[PBEsol] Mo₃Ta₄ (I4/mmm), ε_[100] = +1%, uniaxial: DOS within ~0.2 eV of E_F = 0.800 states/eV per atom, E_strained − E_unstrained = 1.044 meV/atom, tension-positive uniaxial stress = 2.374 GPa
[mBEEF] PbGaPt₂Mg₄ (P-6m2), with the lattice vectors of Mg₄Pt₂GaGe: DOS within ~0.2 eV of E_F = 0.153 states/eV per atom
[OFR2] Ni2C (P42/mnm): DOS within ~0.2 eV of E_F = 0.369 states/eV per atom
[SOGGA] SmIn2O4Cl (P4/mmm), on the lattice of SmBi2O4Cl: DOS within ~0.2 eV of E_F = 0.601 states/eV per atom, degree of spin polarisation around E_F = 90.94 %, highest spin moment of any atom = 4.924 μB
[PBEsol] Ta₂B (I4/mcm), (001) in-plane biaxial strain of +4.5%: DOS within ~0.2 eV of E_F = 0.526 states/eV per atom, E_strained − E_unstrained = 78.50 meV/atom, mean in-plane stress (negative in compression) = 20.31 GPa
[PBEsol] Mn₄SSe₃ (Amm2) (remark: not the ground state): DOS within ~0.2 eV of E_F = 0.555 states/eV per atom, degree of spin polarisation around E_F = -43.11 %, highest spin moment of any atom = 4.278 μB
[WC] Ni₄PdPtFe₂ (Pmm2): DOS within ~0.2 eV of E_F = 0.796 states/eV per atom, degree of spin polarisation around E_F = -59.77 %, highest spin moment of any atom = 2.962 μB
[PBEsol] Nb₃ZrSi₂ (Fmm2), (010) in-plane biaxial strain of +1%: DOS within ~0.2 eV of E_F = 0.677 states/eV per atom, E_strained − E_unstrained = 3.415 meV/atom, mean in-plane stress (negative in compression) = 3.452 GPa
[HSE06] MnPd₂Co₂ (I4mm): DOS within ~0.2 eV of E_F = 0.365 states/eV per atom, degree of spin polarisation around E_F = -44.94 %, highest spin moment of any atom = 3.989 μB
[PBEsol] Hg₃Pt₃La₂ (Amm2), (001) in-plane biaxial strain of -2.4%, no out-of-plane cell relaxation: DOS within ~0.2 eV of E_F = 0.518 states/eV per atom, E_strained − E_unstrained = 19.43 meV/atom, mean in-plane stress (negative in compression) = -6.234 GPa
[r2SCAN] TiFe2Si3 (Cmmm): DOS within ~0.2 eV of E_F = 0.615 states/eV per atom, Hill shear modulus = 88.87 GPa, VRH Young's modulus = 226.8 GPa, Voigt-Reuss-Hill Poisson ratio ν_VRH = 0.276, longitudinal wave speed c_L in a polycrystal = 7.682 km/s, polycrystalline transverse sound velocity = 4.272 km/s
[r²SCAN-L] AlB2-type TaB₂: DOS within ~0.2 eV of E_F = 0.352 states/eV per atom, Fermi-surface average of v_F = 8.491 10⁵ m/s
[r2SCAN] Ir5Cu (P4/mmm), on the lattice of Ni5Cu: DOS within ~0.2 eV of E_F = 0.607 states/eV per atom
[r2SCAN] SmSF (P4/nmm), under 4 GPa: DOS within ~0.2 eV of E_F = 0.776 states/eV per atom, degree of spin polarisation around E_F = 99.28 %, highest spin moment of any atom = 4.970 μB
[PBEsol] AuCeOS (Cmme): DOS within ~0.2 eV of E_F = 1.734 states/eV per atom, degree of spin polarisation around E_F = 77.55 %, highest spin moment of any atom = 0.728 μB
[HSEsol+SOC] Ta2ZnC (R-3m), on the lattice of Mo2ZnC: DOS within ~0.2 eV of E_F = 0.118 states/eV per atom